We ran RPBE + Boltzmann transport with electron-phonon scattering on B2 PdCu in Pm-3m (remark: the same calculation in r2SCAN missed its lab check) and found that its resistivity due to electron-phonon scattering at 295 K is 4.44 μΩ·cm and its electron mean free path λ at 295 K, from the ρλ product and the phonon-limited resistivity is 22.8 nm.
We ran PBEsol + Boltzmann transport with electron-phonon scattering on AlB2-type scandium diboride in P6/mmm, hexagonal (remark: the same calculation in r2SCAN missed its lab check) and found that its ρph along the a axis at 295 K is 7.06 μΩ·cm, its phonon-limited electrical resistivity along c at 295 K is 8.19 μΩ·cm, its phonon-limited ρ (295 K, from direction-averaged σ) is 7.40 μΩ·cm and its electron mean free path λ at 295 K, from the ρλ product and the phonon-limited resistivity is 13.1 nm.
When LuSi (lutetium monosilicide) in Cmcm, orthorhombic (c < a < b setting) is calculated with r2SCAN + Boltzmann transport with electron-phonon scattering (remark: this method missed its lab check), the ρph along the a axis at 295 K is 51.0 μΩ·cm, the electron-phonon resistivity at 295 K along [010] is 30.6 μΩ·cm, the phonon-limited electrical resistivity along c at 295 K is 9.27 μΩ·cm, the phonon-limited ρ (295 K, from direction-averaged σ) is 18.7 μΩ·cm and the electron mean free path λ at 295 K, from the ρλ product and the phonon-limited resistivity is 9.11 nm.
We ran r2SCAN + Boltzmann transport with electron-phonon scattering on L12 Al₃Lu (remark: this method missed its lab check) and found that its resistivity due to electron-phonon scattering at 295 K is 6.78 μΩ·cm and its electron mean free path λ at 295 K, from the ρλ product and the phonon-limited resistivity is 19.5 nm.
We ran RPBE + Boltzmann transport with electron-phonon scattering on SnSr in Cmcm, orthorhombic (c < a < b setting) (remark: the same calculation in r2SCAN missed its lab check) and found that its ρph along the a axis at 295 K is 41.2 μΩ·cm, its electron-phonon resistivity at 295 K along [010] is 89.0 μΩ·cm, its phonon-limited electrical resistivity along c at 295 K is 30.2 μΩ·cm, its phonon-limited ρ (295 K, from direction-averaged σ) is 43.7 μΩ·cm and its electron mean free path λ at 295 K, from the ρλ product and the phonon-limited resistivity is 7.95 nm.
We ran PBEsol + Boltzmann transport on δ-Ga₃Ni₅ (in the setting with a < b) (remark: the same calculation in r2SCAN missed its lab check) and found that its ρph along the a axis at 295 K is 11.6 μΩ·cm, its electron-phonon resistivity at 295 K along [010] is 16.0 μΩ·cm, its phonon-limited electrical resistivity along c at 295 K is 12.9 μΩ·cm and its phonon-limited electrical resistivity at 295 K, averaged over directions is 13.3 μΩ·cm.
We ran r2SCAN + Boltzmann transport with electron-phonon scattering on Zr2InN in P63/mmc (remark: this method missed its lab check) and found that its ρph along the a axis at 295 K is 29.2 μΩ·cm, its phonon-limited electrical resistivity along c at 295 K is 33.9 μΩ·cm, its phonon-limited ρ (295 K, from direction-averaged σ) is 30.6 μΩ·cm and its electron mean free path λ at 295 K, from the ρλ product and the phonon-limited resistivity is 5.93 nm.
When Ta₂Si (ditantalum silicide) in I4/mcm, tetragonal is calculated with RPBE + Boltzmann transport (remark: the same calculation in r2SCAN missed its lab check), the ρph along the a axis at 295 K is 45.8 μΩ·cm, the phonon-limited electrical resistivity along c at 295 K is 30.2 μΩ·cm and the phonon-limited electrical resistivity at 295 K, averaged over directions is 39.0 μΩ·cm.
When Heusler CuRh₂Sn in Fm3̄m, cubic is calculated with r2SCAN + Boltzmann transport (remark: this method missed its lab check), the resistivity due to electron-phonon scattering at 295 K is 4.63 μΩ·cm, the resistivity due to electron-phonon scattering at 373 K is 5.93 μΩ·cm and the resistivity due to electron-phonon scattering at 673 K is 10.7 μΩ·cm.
When Ag (metallic silver) is calculated with PBEsol + Boltzmann transport with electron-phonon scattering, the resistivity due to electron-phonon scattering at 295 K is 1.60 μΩ·cm and the electron mean free path λ at 295 K, from the ρλ product and the phonon-limited resistivity is 52.3 nm.
When Al₂CuMg in Cmcm, orthorhombic is calculated with r2SCAN + Boltzmann transport (remark: this method missed its lab check), the ρph along the a axis at 295 K is 5.60 μΩ·cm, the electron-phonon resistivity at 295 K along [010] is 8.83 μΩ·cm, the phonon-limited electrical resistivity along c at 295 K is 5.12 μΩ·cm and the phonon-limited electrical resistivity at 295 K, averaged over directions is 6.16 μΩ·cm.
When NbAu2 in P6/mmm is calculated with RPBE + Boltzmann transport (remark: the same calculation in r2SCAN missed its lab check; the lattice has imaginary phonons at 295 K in one or more functionals), the ρph along the a axis at 295 K is 31.9 μΩ·cm, the phonon-limited electrical resistivity along c at 295 K is 16.1 μΩ·cm and the phonon-limited electrical resistivity at 295 K, averaged over directions is 24.0 μΩ·cm.
We ran RPBE + Boltzmann transport with electron-phonon scattering on δ-tungsten monocarbide (remark: the same calculation in r2SCAN missed its lab check) and found that its ρph along the a axis at 295 K is 13.2 μΩ·cm, its phonon-limited electrical resistivity along c at 295 K is 12.9 μΩ·cm, its phonon-limited ρ (295 K, from direction-averaged σ) is 13.1 μΩ·cm and its electron mean free path λ at 295 K, from the ρλ product and the phonon-limited resistivity is 20.9 nm.
We ran r2SCAN + Boltzmann transport on BiPd in P6₃/mmc, hexagonal (remark: this method missed its lab check) and found that its ρph along the a axis at 295 K is 10.4 μΩ·cm, its phonon-limited electrical resistivity along c at 295 K is 13.3 μΩ·cm and its phonon-limited electrical resistivity at 295 K, averaged over directions is 11.2 μΩ·cm.
When LiPt in P-6m2 is calculated with RPBE + Boltzmann transport with electron-phonon scattering (remark: the same calculation in r2SCAN missed its lab check), the ρph along the a axis at 295 K is 3.58 μΩ·cm, the phonon-limited electrical resistivity along c at 295 K is 11.4 μΩ·cm, the phonon-limited ρ (295 K, from direction-averaged σ) is 4.64 μΩ·cm and the electron mean free path λ at 295 K, from the ρλ product and the phonon-limited resistivity is 23.0 nm.
We ran r2SCAN + SOC + Boltzmann transport on NiAs-type nickel bismuthide (remark: the same calculation in r2SCAN missed its lab check) and found that its ρph along the a axis at 295 K is 12.5 μΩ·cm, its phonon-limited electrical resistivity along c at 295 K is 16.5 μΩ·cm and its phonon-limited electrical resistivity at 295 K, averaged over directions is 13.6 μΩ·cm.
We ran PBEsol + Boltzmann transport with electron-phonon scattering on ScGe in Cmcm (axes c < a < b) (remark: the same calculation in r2SCAN missed its lab check) and found that its ρph along the a axis at 295 K is 55.3 μΩ·cm, its electron-phonon resistivity at 295 K along [010] is 29.5 μΩ·cm, its phonon-limited electrical resistivity along c at 295 K is 9.93 μΩ·cm, its phonon-limited ρ (295 K, from direction-averaged σ) is 19.7 μΩ·cm and its electron mean free path λ at 295 K, from the ρλ product and the phonon-limited resistivity is 8.54 nm.
We ran PBEsol + Boltzmann transport on L12 NbZn3 in Pm-3m (remark: the same calculation in r2SCAN missed its lab check) and found that its resistivity due to electron-phonon scattering at 295 K is 10.6 μΩ·cm, its resistivity due to electron-phonon scattering at 373 K is 13.7 μΩ·cm and its resistivity due to electron-phonon scattering at 673 K is 25.4 μΩ·cm.
When HgTl in Pm3̄m, cubic is calculated with RPBE + Boltzmann transport with electron-phonon scattering (remark: the same calculation in r2SCAN missed its lab check; the mean free path is too short for Boltzmann transport to be reliable; the phonons aren't converged), the resistivity due to electron-phonon scattering at 295 K is 68.3 μΩ·cm and the electron mean free path λ at 295 K, from the ρλ product and the phonon-limited resistivity is 1.48 nm.
When half-Heusler MgPdSb in F-43m is calculated with r2SCAN + Boltzmann transport with electron-phonon scattering (remark: this method missed its lab check), the resistivity due to electron-phonon scattering at 295 K is 10.3 μΩ·cm and the electron mean free path λ at 295 K, from the ρλ product and the phonon-limited resistivity is 11.1 nm.
We ran r2SCAN + Boltzmann transport with electron-phonon scattering on L12 NaPb₃ (remark: this method missed its lab check) and found that its resistivity due to electron-phonon scattering at 295 K is 30.1 μΩ·cm and its electron mean free path λ at 295 K, from the ρλ product and the phonon-limited resistivity is 3.35 nm.
We ran PBEsol + Boltzmann transport with electron-phonon scattering on CaTl3 in Pm-3m (remark: the same calculation in r2SCAN missed its lab check) and found that its resistivity due to electron-phonon scattering at 295 K is 14.9 μΩ·cm and its electron mean free path λ at 295 K, from the ρλ product and the phonon-limited resistivity is 6.39 nm.
We ran r2SCAN + Boltzmann transport with electron-phonon scattering on PdY in Cmcm, orthorhombic (a < c < b) (remark: this method missed its lab check) and found that its ρph along the a axis at 295 K is 15.2 μΩ·cm, its electron-phonon resistivity at 295 K along [010] is 26.8 μΩ·cm, its phonon-limited electrical resistivity along c at 295 K is 10.8 μΩ·cm, its phonon-limited ρ (295 K, from direction-averaged σ) is 15.3 μΩ·cm and its electron mean free path λ at 295 K, from the ρλ product and the phonon-limited resistivity is 8.19 nm.
We ran PBEsol + Boltzmann transport with electron-phonon scattering on fcc lanthanum metal in Fm3̄m, cubic (remark: the structure isn't fully relaxed; the lattice has imaginary phonons at 295 K in one or more functionals; the mean free path is too short for Boltzmann transport to be reliable; the phonons aren't converged) and found that its resistivity due to electron-phonon scattering at 295 K is 96.4 μΩ·cm and its electron mean free path λ at 295 K, from the ρλ product and the phonon-limited resistivity is 0.728 nm.
When Li2AgAl in F-43m is calculated with r2SCAN + SOC + Boltzmann transport (remark: the same calculation in r2SCAN missed its lab check), the resistivity due to electron-phonon scattering at 295 K is 6.67 μΩ·cm, the resistivity due to electron-phonon scattering at 373 K is 8.73 μΩ·cm and the resistivity due to electron-phonon scattering at 673 K is 16.4 μΩ·cm.
We ran PBEsol + Boltzmann transport on antifluorite diiridium phosphide (remark: the same calculation in r2SCAN missed its lab check; the phonons aren't converged; the lattice has imaginary phonons at 295 K in one or more functionals) and found that its resistivity due to electron-phonon scattering at 295 K is 4.19 μΩ·cm, its resistivity due to electron-phonon scattering at 373 K is 5.43 μΩ·cm and its resistivity due to electron-phonon scattering at 673 K is 10.1 μΩ·cm.
We ran r2SCAN + Boltzmann transport with electron-phonon scattering on Pd5AgP in P4/mmm (remark: this method missed its lab check) and found that its ρph along the a axis at 295 K is 8.88 μΩ·cm, its phonon-limited electrical resistivity along c at 295 K is 10.7 μΩ·cm, its phonon-limited ρ (295 K, from direction-averaged σ) is 9.41 μΩ·cm and its electron mean free path λ at 295 K, from the ρλ product and the phonon-limited resistivity is 13.8 nm.
We ran r2SCAN + Boltzmann transport with electron-phonon scattering on niccolite (nickel monoarsenide) (remark: this method missed its lab check; the lattice has imaginary phonons at 295 K in one or more functionals) and found that its ρph along the a axis at 295 K is 14.6 μΩ·cm, its phonon-limited electrical resistivity along c at 295 K is 14.9 μΩ·cm, its phonon-limited ρ (295 K, from direction-averaged σ) is 14.7 μΩ·cm and its electron mean free path λ at 295 K, from the ρλ product and the phonon-limited resistivity is 5.80 nm.
When In₂LiPd in Fm3̄m, cubic is calculated with PBEsol + Boltzmann transport with electron-phonon scattering (remark: the same calculation in r2SCAN missed its lab check), the resistivity due to electron-phonon scattering at 295 K is 9.85 μΩ·cm and the electron mean free path λ at 295 K, from the ρλ product and the phonon-limited resistivity is 12.2 nm.
When cuprostibite (dicopper antimonide) is calculated with PBEsol + Boltzmann transport (remark: the same calculation in r2SCAN missed its lab check), the ρph along the a axis at 295 K is 8.44 μΩ·cm, the phonon-limited electrical resistivity along c at 295 K is 10.1 μΩ·cm and the phonon-limited electrical resistivity at 295 K, averaged over directions is 8.93 μΩ·cm.
When sudburyite (PdSb) in P63/mmc is calculated with r2SCAN + Boltzmann transport with electron-phonon scattering (remark: this method missed its lab check), the ρph along the a axis at 295 K is 14.0 μΩ·cm, the phonon-limited electrical resistivity along c at 295 K is 15.7 μΩ·cm, the phonon-limited ρ (295 K, from direction-averaged σ) is 14.5 μΩ·cm and the electron mean free path λ at 295 K, from the ρλ product and the phonon-limited resistivity is 7.07 nm.
We ran r2SCAN + SOC + Boltzmann transport on Ag₂GeLi in Fm3̄m, cubic (remark: the same calculation in r2SCAN missed its lab check; the phonons aren't converged) and found that its resistivity due to electron-phonon scattering at 295 K is 13.6 μΩ·cm, its resistivity due to electron-phonon scattering at 373 K is 17.4 μΩ·cm and its resistivity due to electron-phonon scattering at 673 K is 31.7 μΩ·cm.